Calculated properties

With r2SCAN+rVV10, we obtain for the hexagonal close-packed Os (0001)/tetragonal K₂HgO₂ (110) interface a shortest distance across the interface of 1.86 Å and an interface dipole potential of 3.25 eV.